Simulation summary

formula; case; method; remark; E_ads − E_ads(clean surface), positive if weaker [eV]
NH2(ad) on an Ir(111) slab preloaded with 1.9 C5H4Et groups per nm²; 1.61 nm² cell; optB88-vdW//rev-vdW-DF2; "the same calculation in rev-vdW-DF2 missed its lab check on clean surfaces; the clean surface's cell may differ in width"; 0.28
AlH3(N(CH3)3) adsorbed on Al-terminated θ-CuAl2(001) precovered with 2.2 acac per nm²; 1.83 nm² cell, acac: acetylacetonate; optB88-vdW//rev-vdW-DF2; "the same calculation in rev-vdW-DF2 missed its lab check on clean surfaces; the surface itself rearranges; the layer rearranges into a higher form than its reference, and a lower one may exist; the layer has a lower arrangement that the search missed; the clean surface's cell may differ in width"; 0.17
NH2NH adsorbed on Ru(0001) precovered with 0.6 cymene per nm²; 1.59 nm² cell, cymene: p-cymene; rev-vdW-DF2; "this method missed its lab check on clean surfaces; the clean surface's cell may differ in width"; 0.17
H2 on CH2CHCH2-precovered Mo(110) (2.7 CH2CHCH2/nm²); 1.12 nm² cell; RPBE//rev-vdW-DF2; "the same calculation in rev-vdW-DF2 missed its lab check on clean surfaces; it may split as it lands"; 0.04
Rh(CH2CHCH2)3 on NH-precovered Rh(111) (5.7 NH/nm²); 1.57 nm² cell; optB88-vdW//rev-vdW-DF2; "the same calculation in rev-vdW-DF2 missed its lab check on clean surfaces; it may split as it lands; it binds differently on the clean surface"; 0.43
Ni(cyclo[CCHCHCHCH]) adsorbed on Al/Ni-terminated NiAl(110) precovered with 3.2 I per nm²; 0.94 nm² cell; r2SCAN+rVV10//rev-vdW-DF2; "the same calculation in rev-vdW-DF2 missed its lab check on clean surfaces; it binds differently on the clean surface"; -0.31
cyclo[CCHCHCHCH] adsorbed on Si-terminated C54-TiSi2(111) precovered with 2.2 Ti(Cp) per nm²; 1.82 nm² cell; optB88-vdW//rev-vdW-DF2; "the same calculation in rev-vdW-DF2 missed its lab check on clean surfaces; the surface itself rearranges; the clean surface's cell may differ in width"; 0.64
Co(acac)2 adsorbed on Si-terminated CoSi2(111) precovered with 4.0 Si per nm²; 1.49 nm² cell, acac: acetylacetonate; RPBE//rev-vdW-DF2; "the same calculation in rev-vdW-DF2 missed its lab check on clean surfaces; it binds differently on the clean surface"; -0.60